DFT results

HSE06 gives missing O atom with N added, near the boundary of amorphous Al2O3 on amorphous InGaZnO4 (depth in a-InGaZnO4 = 6.6 Å, relative to interface 2) (remark: one site in one model; one charge is only metastable; the glass itself may hold the carrier; the defect moves or rebonds away from this site; includes a wider rearrangement of the stack; an unsure charge correction; this method missed its lab check) a transition level above valence band of amorphous InGaZnO4 (+4/+3) of 2.74 eV.

TASK on r2SCAN geometries gives heavily doped InP (F-43m) with 3.12% substitution of In by Tl ([Tl] = 6.1×10²⁰ cm⁻³) (ordered neutral dopants, r2SCAN+rVV10 lattice parameters of the pristine host, spin-orbit coupling neglected) (remark: not checked against measurements) a band velocity relative to the undoped band's (corrected for the array's band folding, conduction band, at the level that one electron per dopant would reach) of 1, a spectral weight kept by the unfolded band (conduction band, at the level that one electron per dopant would reach) of 96 %, a share of the band on Tl (conduction band, at the level that one electron per dopant would reach) of 7.0 % and a share of the band on the replaced atom before doping (conduction band, at the level that one electron per dopant would reach) of 1.7 %.